Q: What does HSE06 on r2SCAN geometries give for a Zn atom (bonded to 4 O; 3.38 Å from the defect) at an O vacancy holding two H (charge +2; as one H on metal and a hydroxyl; the missing O was bonded to 2 In and 1 Zn; nearest metals In at 2.1 Å, In at 2.1 Å, Zn at 2.6 Å, Zn at 3.6 Å and Zn at 3.6 Å) in underdense amorphous InGaZnO4 of density 5.53 g/cm³ (remark: such values missed their lab check; a learned potential made the glass)?
A: The ⁶⁷Zn quadrupole coupling constant (C_Q) is -21.5 MHz.